alpha-quartz silicon dioxide, Hf_Si-O_i associate, charge +2, spin 1, about C1 symmetry, nucleus: O with 1 O at 1.22 Å, part of the defect and with the most spin by DD-PBE0 on HSE06 geometries → ¹⁷O isotropic hyperfine coupling constant -57.1 MHz, anisotropic ¹⁷O hyperfine coupling constant b (A∥ = a + 2b) 58.8 MHz, quadrupolar coupling constant χ of oxygen-17 -7.50 MHz, local spin population from Voronoi analysis 1.217 electrons
bixbyite yttria, Ca_Y-Ge_Y associate, charge +1, spin 1/2, on the Y site with 6 O at a mean 2.28 Å and the Y site with 6 O at a mean 2.28 Å, about C1 symmetry, nucleus: O with 2 Y at 2.23 to 2.29 Å and 1 Ca at 2.38 Å, with the most spin by HSE06 → ¹⁷O isotropic hyperfine coupling constant -40.9 MHz, anisotropic ¹⁷O hyperfine coupling constant b (A∥ = a + 2b) -126 MHz, quadrupolar coupling constant χ of oxygen-17 -15.5 MHz, quadrupolar asymmetry parameter ηQ 0.06, local spin population from Voronoi analysis 0.863 electrons, integrated s spin density inside the atomic PAW sphere 0.011 electrons
monoclinic hafnia (P2_1/c, #14), Al_Hf-Cu_i associate, charge +3, spin 1/2, about C1 symmetry, nucleus: O with 3 Hf at 2.14 to 2.20 Å, with the most spin by HSE06 → ¹⁷O isotropic hyperfine coupling constant -50.1 MHz, anisotropic ¹⁷O hyperfine coupling constant b (A∥ = a + 2b) -117 MHz, quadrupolar coupling constant χ of oxygen-17 -12.2 MHz, quadrupolar asymmetry parameter ηQ 0.04, local spin population from Voronoi analysis 0.743 electrons, integrated s spin density inside the atomic PAW sphere 0.012 electrons
beta-Ga2O3 (C2/m), Cl on O's site next to N on O's site, charge +1, spin 1/2, on the O site with 3 Ga at a mean 1.91 Å and the O site with 3 Ga at a mean 1.87 Å, about C1 symmetry, nucleus: O with 3 Ga at 1.84 to 1.97 Å, 2.67 Å from the atom with the most spin by r2SCAN on HSE06 geometries (remark: in a test radical the isotropic part was over 25% off the all-electron value) → ¹⁷O isotropic hyperfine coupling constant -25.0 MHz, anisotropic ¹⁷O hyperfine coupling constant b (A∥ = a + 2b) -11.3 MHz
monoclinic zirconium dioxide (P2_1/c, #14), N_O-Ti_Zr associate, charge +2, spin 1/2, on the O site with 3 Zr at a mean 2.09 Å, about C1 symmetry, nucleus: O with 3 Zr at 2.05 to 2.14 Å, 2.83 Å from the atom with the most spin by HSE06 → ¹⁷O isotropic hyperfine coupling constant -5.02 MHz, anisotropic ¹⁷O hyperfine coupling constant b (A∥ = a + 2b) -2.72 MHz, quadrupolar coupling constant χ of oxygen-17 -0.83 MHz, quadrupolar asymmetry parameter ηQ 0.35, local spin population from Voronoi analysis 0.015 electrons, integrated s spin density inside the atomic PAW sphere 0.001 electrons
rutile SnO2 (P42/mnm), Cr on Sn's site, charge 0, spin 1, about D2h symmetry, nucleus: O with 3 Sn at 2.05 to 2.06 Å, 3.63 Å from the atom with the most spin, mean of 4 alike by HSE06 → ¹⁷O isotropic hyperfine coupling constant -0.24 MHz, anisotropic ¹⁷O hyperfine coupling constant b (A∥ = a + 2b) -0.17 MHz, quadrupolar coupling constant χ of oxygen-17 6.74 MHz, quadrupolar asymmetry parameter ηQ 0.13, local spin population from Voronoi analysis 0.000 electrons
ordered Hf0.5Zr0.5O2 (Pc, #7), Al_Hf-La_Zr associate, polar orthorhombic phase, Hf and Zr in alternate (001) planes, charge -1, spin 1/2, about C1 symmetry, nucleus: O with 1 Hf at 2.11 Å, 1 O at 2.11 Å and 2 Zr at 2.14 to 2.18 Å, 2.11 Å from the atom with the most spin by HSE06 (remark: this charge is never the stable one) → ¹⁷O isotropic hyperfine coupling constant -74.3 MHz, anisotropic ¹⁷O hyperfine coupling constant b (A∥ = a + 2b) -76.6 MHz, quadrupolar coupling constant χ of oxygen-17 -6.54 MHz, quadrupolar asymmetry parameter ηQ 0.27, local spin population from Voronoi analysis 0.462 electrons, integrated s spin density inside the atomic PAW sphere 0.012 electrons
anatase titania, Co_Ti, charge +1, spin 1, about Cs symmetry, nucleus: O with 3 Ti at 1.92 to 1.99 Å, 4.22 Å from the atom with the most spin, mean of 2 alike by DD-PBE0 on HSE06 geometries (remark: a lower, rearranged state exists) → ¹⁷O isotropic hyperfine coupling constant -2.84 MHz, anisotropic ¹⁷O hyperfine coupling constant b (A∥ = a + 2b) -2.61 MHz, quadrupolar coupling constant χ of oxygen-17 -1.11 MHz, local spin population from Voronoi analysis 0.029 electrons
MgO (magnesia), Li_Mg-Vac_O associate, charge 0, spin 1/2, about C4v symmetry, nucleus: O with 5 Mg at 2.06 to 2.10 Å and 1 Li at 2.15 Å, 4.78 Å from the atom with the most spin, mean of 4 alike by HSE06 → ¹⁷O isotropic hyperfine coupling constant -10.6 MHz, anisotropic ¹⁷O hyperfine coupling constant b (A∥ = a + 2b) -2.12 MHz, quadrupolar coupling constant χ of oxygen-17 -0.51 MHz, quadrupolar asymmetry parameter ηQ 0.51, local spin population from Voronoi analysis 0.013 electrons, integrated s spin density inside the atomic PAW sphere 0.001 electrons
alpha-aluminum oxide (R-3c, #167), Co_i, charge 0, spin 1/2, about C1 symmetry, nucleus: O with 4 Al at 1.82 to 2.22 Å and 1 Co at 1.97 Å, 1.97 Å from the atom with the most spin by DD-PBE0 on HSE06 geometries (remark: this charge is never the stable one) → ¹⁷O isotropic hyperfine coupling constant 3.37 MHz, anisotropic ¹⁷O hyperfine coupling constant b (A∥ = a + 2b) -4.49 MHz, quadrupolar coupling constant χ of oxygen-17 0.93 MHz, local spin population from Voronoi analysis 0.002 electrons
bixbyite In2O3 (Ia-3), Ir on In's site, charge +3, spin 3/2, on the In site with 6 O at a mean 2.18 Å, about S6 symmetry, nucleus: O with 1 Ir at 1.93 Å and 3 In at 2.27 to 2.38 Å, 1.93 Å from the atom with the most spin, mean of 6 alike by HSE06 → ¹⁷O isotropic hyperfine coupling constant -4.25 MHz, anisotropic ¹⁷O hyperfine coupling constant b (A∥ = a + 2b) 4.97 MHz, quadrupolar coupling constant χ of oxygen-17 -4.69 MHz, quadrupolar asymmetry parameter ηQ 0.25, local spin population from Voronoi analysis 0.164 electrons, integrated s spin density inside the atomic PAW sphere 0.003 electrons
zircon-type hafnium orthosilicate, La_Hf-P_Si associate, charge +1, spin 1/2, about C2v symmetry, nucleus: O with 1 Si at 1.62 Å, 1 Hf at 2.15 Å and 1 La at 2.43 Å, with the most spin, mean of 2 alike by DD-PBE0 on HSE06 geometries → ¹⁷O isotropic hyperfine coupling constant -13.7 MHz, anisotropic ¹⁷O hyperfine coupling constant b (A∥ = a + 2b) -29.8 MHz, quadrupolar coupling constant χ of oxygen-17 4.14 MHz, local spin population from Voronoi analysis 0.176 electrons
rutile GeO2 (P42/mnm), W on Ge's site, charge +1, spin 1/2, about D2h symmetry, nucleus: O with 2 Ge at 1.89 to 1.94 Å and 1 W at 1.94 Å, 1.94 Å from the atom with the most spin, mean of 4 alike by PBEsol on HSE06 geometries → ¹⁷O isotropic hyperfine coupling constant 1.86 MHz, anisotropic ¹⁷O hyperfine coupling constant b (A∥ = a + 2b) -2.47 MHz, quadrupolar coupling constant χ of oxygen-17 3.79 MHz, local spin population from Voronoi analysis 0.034 electrons
Ge (germanium), S_Ge-O_i associate, at the measured lattice, charge +1, spin 1/2, about C1 symmetry, nucleus: O with 2 Ge at 1.76 to 1.80 Å, part of the defect, 3.68 Å from the atom with the most spin by r2SCAN on HSE06 geometries (remark: in a test radical the isotropic part was over 25% off the all-electron value) → ¹⁷O isotropic hyperfine coupling constant -1.80 MHz, anisotropic ¹⁷O hyperfine coupling constant b (A∥ = a + 2b) -0.58 MHz
orthorhombic Si2N2O (disilicon dinitride oxide) (Cmc2_1, #36), B_Si-C_N associate, charge -1, spin 1/2, about C1 symmetry, nucleus: O with 1 B at 1.49 Å and 1 Si at 1.59 Å, 2.56 Å from the atom with the most spin by DD-PBE0 on HSE06 geometries → ¹⁷O isotropic hyperfine coupling constant -14.9 MHz, anisotropic ¹⁷O hyperfine coupling constant b (A∥ = a + 2b) -4.39 MHz, quadrupolar coupling constant χ of oxygen-17 -6.47 MHz, local spin population from Voronoi analysis 0.026 electrons